crystal & theory & net Bader charge on the adsorbate [e] & work function change on adsorption (one adsorbate per 1.07 nm²) [eV] & highest harmonic wavenumber of the adsorbate [cm-1] \\
\hline
CCHCHC/TiN(100) with mixed N/Ti termination & rev-vdW-DF2 & -0.39 & 0.30 & 3029 \\